crystal; symmetry; method; rigidity modulus [GPa]; modulus of elasticity [GPa]
MgO2V; R-3m, rhombohedral; r2SCAN+U+rVV10; 123; 301
B2 LaZn; -; r2SCAN meta-GGA; 27; 69
As2CuLiSr2; Pmmn, orthorhombic; r2SCAN+rVV10; 42; 99
Al2CaS4; P-3m1, trigonal; r2SCAN+rVV10; 23; 57
Ag3InF6; P21/c; r2SCAN+rVV10; 10; 30
NiO2Rb; I-42d, tetragonal; r2SCAN+U; 26; 69
Ta8W4AsS23; Cm; r2SCAN meta-GGA; 28; 70
Bi3S6Sb; Pm, monoclinic; r2SCAN+rVV10; 12; 32
As2Sc5; Cmcm, orthorhombic; r2SCAN meta-GGA; 56; 136
Cl6Na3Sc; P63/mcm, hexagonal; r2SCAN+rVV10; 10; 25
RuSbTa; F-43m, cubic; r2SCAN+rVV10; 79; 209
Mg2O4Pd; Imma, orthorhombic; r2SCAN+rVV10; 63; 167
AuO6Y3; C2/m, monoclinic; r2SCAN meta-GGA; 60; 159
Al8Fe5; R-3m, rhombohedral; r2SCAN meta-GGA; 70; 179
ZrW2N4; Pbcn; r2SCAN meta-GGA; 135; 348
Al5Cd2LiTe10; P1, triclinic; r2SCAN+rVV10; 17; 43
KTmZrSe4; P21/c; r2SCAN+rVV10; 30; 75
Ga2LaPt3; P6/mmm, hexagonal; r2SCAN meta-GGA; 74; 192
Cu2Ga6Ti3Zn; Cmmm, orthorhombic; r2SCAN+rVV10; 81; 202
AsInO6Si; P312, trigonal; r2SCAN+rVV10; 116; 295
HfPd2Zn; Fm-3m; r2SCAN meta-GGA; 34; 95
Al3Cd2Cu3Se2Te8Zn2; C2, monoclinic; r2SCAN meta-GGA; 24; 62
F2Tl; P63mc, hexagonal; r2SCAN meta-GGA; 12; 34
Hf5Ru3; P4/mmm, tetragonal; r2SCAN meta-GGA; 88; 226
Cd2InGaGe2N6; P1; r2SCAN meta-GGA; 76; 198
Ti2Ir2SnTe; I-42d; r2SCAN meta-GGA; 66; 175
Mn2Co3Ga; P-3m1; r2SCAN meta-GGA; 104; 259
AlGaGe2Pt4; Pm, monoclinic; r2SCAN meta-GGA; 59; 159
O6Sc2W; P42/mnm, tetragonal; r2SCAN meta-GGA; 94; 244
Hf5Pd16ScSi7; P4/mmm, tetragonal; r2SCAN meta-GGA; 75; 198
C2CoHo; Amm2, orthorhombic; r2SCAN meta-GGA; 106; 268
AuInTe2; P-4m2; r2SCAN+rVV10; 14; 39